ZnScAlO4 (Imma), at 600 K
functional: r2SCAN
lattice thermal conductivity along the a axis within a single 100 nm grain: 4.9 W/(m·K)
phonon thermal conductivity in the b direction inside one 100 nm grain: 5.2 W/(m·K)
κ$_{L}$ along c in a single 100 nm grain: 4.7 W/(m·K)

BaF$_{2}$Fe$_{2}$O$_{7}$P$_{2}$ (Pmmn), absolute temperature 300 K
functional: r2SCAN+U
Λ$_{median}$ of heat-carrying phonons: 13 nm
median v$_{g}$ of heat-carrying phonons: 2.4 km s⁻¹
median lifetime of heat-carrying phonons: 4.2 ps

B$_{4}$CuLu$_{2}$O$_{10}$ (P2$_{1}$/c)
functional: r2SCAN and HSE06
highest LO frequency of the IR-active modes: 1303 cm-1

BCsLi$_{2}$S$_{3}$ (Pnma)
functional: r2SCAN
phonon free energy at 50 K: 53 meV atom⁻¹
phonon free energy at 100 K: 49 meV atom⁻¹
phonon free energy at 200 K: 31 meV atom⁻¹
phonon free energy at 298 K: 6 meV atom⁻¹
phonon free energy at 600 K: -111 meV atom⁻¹
phonon free energy at 1000 K: -322 meV atom⁻¹

HgMg$_{2}$Se$_{5}$Zn$_{2}$ (I$\bar{4}$m2)
functional: r2SCAN+rVV10 and r2SCAN
maximum TSM electromechanical coupling k²: 3.5 %
maximum effective transverse piezoelectric coefficient e$_{31}$,f: 0.33 C/m2
energy harvesting figure of merit in the optimum orientation: 1.1 GPa

ordered HfAs$_{0.5}$P$_{0.5}$ (P6$_{3}$/mmc)
functional: r2SCAN
maximum phonon energy: 50 meV

La$_{2}$OSe$_{2}$ (Pnma), absolute temperature 300 K
functional: r2SCAN+rVV10
κ-weighted median phonon group velocity for transport along the least conductive direction: 1.1 km s⁻¹
κ-weighted median phonon lifetime for transport along the least conductive direction: 23 ps

beta-Ag2Te (P21/c), holes
functional: r2SCAN + spin-orbit coupling
remark: The undoped crystal's own electrons and holes change the coefficient by 10 μV/K or more up to 10²⁰ per cm³ at 300 K, up to 10²⁰ at 600 K and up to 10²⁰ at 900 K, and the second set's often at heavier doping and lower temperature too. Those values hang on the overlap, and on giving electrons and holes the same relaxation time. r2SCAN can close a real gap. HSE06 gives these bands a gap of 0.03 eV
Seebeck coefficient α for a doping density of 1e+18/cm³ at 900 K: 1 μV K⁻¹
Seebeck coefficient α for a doping density of 1e+19/cm³ at 900 K: 11 μV K⁻¹
Seebeck coefficient α for a doping density of 1e+20/cm³ at 900 K: 102 μV K⁻¹
Seebeck coefficient α for a doping density of 1e+21/cm³ at 900 K: 131 μV K⁻¹

Ca2ZrTiSi2O10 (P-1), electrons
functional: HSE06 + spin-orbit coupling
remark: The electrons are so heavy that they may hop rather than move in bands, which the calculation assumes
largest ratio of power factor to scattering time at 300 K: 11 ×10¹⁰ W/(m K² s)
largest ratio of power factor to scattering time at 600 K: 11 ×10¹⁰ W/(m K² s)
largest ratio of power factor to scattering time at 900 K: 12 ×10¹⁰ W/(m K² s)

Fe$_{2}$O$_{4}$Sr (P2$_{1}$/m), absolute temperature 300 K
functional: r2SCAN+U
lattice thermal conductivity κ$_{L}$: 7.4 W/(m·K)
κ$_{lat}$ without phonon-isotope scattering: 7.4 W/(m·K)
lattice thermal conductivity at a grain size of 100 nm: 4.7 W/(m·K)
lattice thermal diffusivity: 2.8 mm²/s
ρc_v: 2.66 MJ/(m³ K)
heat-capacity-weighted phonon–phonon linewidth in per cent of frequency: 2.4

CuSeTl (P4/nmm)
functional: r2SCAN+rVV10
formation energy from the elements: -0.29 eV atom⁻¹
experiment: formation enthalpy -80.5 kJ/mol (298 K, EMF)

B$_{3}$H$_{2}$Na$_{3}$O$_{7}$ (Pnma)
functional: r2SCAN
Na RMS displacement per axis at 298 K: 0.115 Å
H RMS displacement per axis at 298 K: 0.147 Å
B RMS displacement per axis at 298 K: 0.093 Å
O RMS displacement per axis at 298 K: 0.107 Å